Computed values

DFT (PBEsol) predicts that the (010) surface of Y2LuScO6 in P21/c (5.5 Å film) has an electron affinity of 2.5 eV.

DFT (PBEsol) gives Ti_W (site 4 of 4) in NbW7 in P4/mmm (1 in 28) a density of states within about 0.4 eV of the Fermi level of 0.416 states/eV per atom.

DFT-LDA gives Cs2RbTaS2Se2 in Fmm2 a hole mass (harmonic mean over directions) of 1.484 m_e and an energy of mixing from Rb3TaS2Se2 and Cs3TaS2Se2 in the Fmm2 structure of 9.881 meV/atom.

DFT (PBEsol) gives the (11-20) surface of SrCaPtAl in R3m (12.9 Å film) a surface energy of 0.8 J/m2.

hybrid DFT (HSE06) predicts that Cu_Fe in Fe3CoSi4 in R3 (1 in 12) (remark: doubtful: it includes the strain energy of another functional's geometry) has a substitution energy of 0.9 eV.

DFT (r2SCAN) predicts that neutral Va_Ge (site 6 of 6) in Sn3Ge7Si2 in C2 (36-atom cell) has a density of states within about 0.4 eV of the Fermi level of 0.180 states/eV per atom.

DFT (PBEsol) predicts that the (010) surface of NiAuZn3 in P21/m (3.7 Å film) has a calculated band gap of 0.0 eV.

r2SCAN+D3(BJ) gives As_S (site 1 of 5) in ordered Hf0.8Zr0.2S2 in C2/m (5% As) a calculated widest gap near the Fermi level of 0.822 eV and a calculated gap between filled and empty levels of 0.000 eV.

LAK gives the (110) surface of Ge3Si in P21/m (10.1 Å film, hydrogen-capped) an electron affinity of 3.0 eV.

DFT (PBEsol) predicts that Ni6AuAg3In2 in P3m1 has a density of states within about 0.4 eV of the Fermi level of 1.039 states/eV per atom.

r2SCAN+D3(BJ) gives W2Se3Te in Pm a density of states within about 0.2 eV of the Fermi level of 0.125 states/eV per atom.

hybrid DFT (HSE06) predicts that ordered GaP0.6As0.4 in Cm has a lattice constant a of 13.02 Å, a lattice constant b of 3.926 Å, a lattice constant c of 9.610 Å, a density of 4.596 g/cm³, a mean distance to the nearest neighbour of 2.383 Å and a β of the conventional cell of 119.5 °.

DFT (r2SCAN) gives the (001) surface of Ni2SeTe2 in P-1 (14.9 Å film) a mean distance to the nearest neighbour of 2.415 Å, a distance between the film's outermost nuclei of 13.52 Å and a shortest distance between two atoms of 2.316 Å.

GW (G0W0 from r2SCAN) gives Ru_Bi in SrBi2O6 in P-31m (25% Ru) a calculated widest gap near the Fermi level of 1.393 eV and a calculated gap between filled and empty levels of 1.393 eV. Experiment gives undoped SrBi2O6 (P-31m) an optical gap of 2.0 eV (diffuse reflectance).

DFT (r2SCAN) gives ordered In0.625Ga0.375Sb in P1 a lattice constant a of 4.528 Å, a lattice constant b of 7.850 Å and a lattice constant c of 15.66 Å.

DFT (r2SCAN) gives ordered Hf0.5Ti0.5Nb2Ga3 in C2/m a formation energy of -0.4 eV/atom.

DFT (r2SCAN) gives Mn_Sn in Sn6SiO8 in F-43m (16.7% Mn) a net spin moment of the cell of 5 μB and a largest spin moment on one atom of 4.146 μB.

DFT (r2SCAN) predicts that CaIrGaSn in Cmc21 has a density of states within about 0.2 eV of the Fermi level of 0.444 states/eV per atom.

r2SCAN+D3(BJ) gives Se_I in ZrIBr2 in Amm2 (1 in 8) a lattice constant a of 6.328 Å, a lattice constant b of 12.38 Å, a lattice constant c of 6.887 Å, a mean distance from the doped site to its 2 nearest neighbours of 2.565 Å and a change in volume per atom of -2.129 %.

hybrid DFT (HSE06) predicts that Bi2SO6 in C2/c has a calculated widest gap near the Fermi level of 4.065 eV and a calculated gap between filled and empty levels of 4.065 eV.

rVV10 gives ordered Hf0.5Zr0.5Cl2 in Pm a volume of 22 Å³/atom.

DFT (PBEsol) gives a (001) film of HfTaSi (about 7 Å thick (on the ordered crystal's own axes), with Ti for the outermost Hf) a mean distance to the nearest neighbour of 2.693 Å, a height between the outermost atoms of 4.426 Å and a distance from a replaced site to the nearest atom of the rest of the film of 2.696 Å.

DFT (r2SCAN) predicts that the (10-10) surface of Co2AlSi2 in P-3m1 (6.7 Å film) has a density of states within about 0.2 eV of the Fermi level of 0.475 states/eV per atom.

MS0 predicts that the (10-10) surface of Li2TlAsI6 in R-3 (8.3 Å film) has an ionization energy of 6.3 eV.

hybrid DFT (HSE06) gives Zn substituting for Al (site 1 of 2) in GaAl5P6 in P31m (1 in 15) a calculated widest gap near the Fermi level of 2.310 eV and a calculated gap between filled and empty levels of 0.000 eV.

DFT-LDA gives HfTeHI in R3m a calculated band gap of 1.2 eV.

DFT (r2SCAN) predicts that Al_Zn (next to 6 Ag and 2 Au) in AuAg5Zn6 in Cmmm (1 in 18) has a mean distance from the doped site to its 8 nearest neighbours of 2.734 Å and a change in volume per atom of 0.176 %.

TASK gives SrEu2Ag6Si6 in Fmmm a density of states within about 0.4 eV of the Fermi level of 0.956 states/eV per atom, a spin polarisation near the Fermi level of 74.71 % and a largest spin moment on one atom of 6.457 μB.

DFT (r2SCAN) predicts that neutral Si_Mg in MgRuCoSi in F-43m (32-atom cell) has a density of states within about 0.4 eV of the Fermi level of 0.348 states/eV per atom.

DFT (r2SCAN) predicts that a neutral Ti vacancy in Al4Ti2C5 in R-3m (33-atom cell, from the pure elements) has a formation energy of 8.2 eV.

DFT (r2SCAN) gives Mg_Al (site 2 of 3) in InAl6N7 in Imm2 (16.7% Mg) a calculated widest gap near the Fermi level of 1.711 eV and a calculated gap between filled and empty levels of 0.000 eV.

r2SCAN+D3(BJ) predicts that I substituting for S (site 1 of 6) in WVS3Se in P3m1 (1 in 18) has a lattice constant a of 3.212 Å, a mean distance from the doped site to its 3 nearest neighbours of 2.770 Å and a change in volume per atom of 0.966 %.